| crystal | space group | functional | result |
|---|---|---|---|
| Sr3Au2Zn | Pnma | DFT (r2SCAN) | DOS at the Fermi level (SOC included) 0.57 per eV per atom |
| monoclinic Au4Cs7At | Cm, #8 | DFT (r2SCAN) | DOS at the Fermi level (SOC included) 0.74 per eV per atom |
| tetragonal In5Hf4Sc | P4/mmm, #123 | DFT (r2SCAN) | DOS at the Fermi level (SOC included) 0.54 per eV per atom |
| hexagonal Ga3Pt2La3 | P-62m, #189 | DFT (r2SCAN) | DOS at the Fermi level (SOC included) 0.69 per eV per atom |
| half-Heusler SnPtMn | - | DFT (r2SCAN) | DOS at the Fermi level (SOC included) 0.54 per eV per atom |
| orthorhombic Pt2RhW | Pmmn, #59 | DFT (r2SCAN) | DOS at the Fermi level (SOC included) 0.73 per eV per atom; cohesive energy per atom with spin-orbit coupling (SOC) 6.08 eV per atom |
| monoclinic Pt4PdB | C2/c, #15 | DFT (r2SCAN) | DOS at the Fermi level (SOC included) 0.68 per eV per atom |
| hexagonal Ir6CrTi | P-6m2, #187 | DFT (r2SCAN) | DOS at the Fermi level (SOC included) 0.59 per eV per atom; cohesive energy per atom with spin-orbit coupling (SOC) 6.29 eV per atom |
| La2NiIr3Ga4 | P-4m2 | DFT (r2SCAN) | DOS at the Fermi level (SOC included) 0.58 per eV per atom |
| orthorhombic InAuPd2 | Pmma, #51 | DFT (r2SCAN) | DOS at the Fermi level (SOC included) 0.25 per eV per atom |
| CsPaTe2 | R-3m | r²SCAN+rVV10 | DOS at the Fermi level (SOC included) 0.50 per eV per atom |
| La2Pt2Bi | P4/mbm | r²SCAN+rVV10 | DOS at the Fermi level (SOC included) 0.54 per eV per atom |